We ran r²SCAN on NaGdPd2F8 (space group I422) and found that its hole effective density of states (Nv) at 300 K is 1.7e+21 per cm³, its energy separation to the next valence band of the same spin is 0.00 eV and its splitting between the highest spin-up and highest spin-down valence states is 0.00 eV.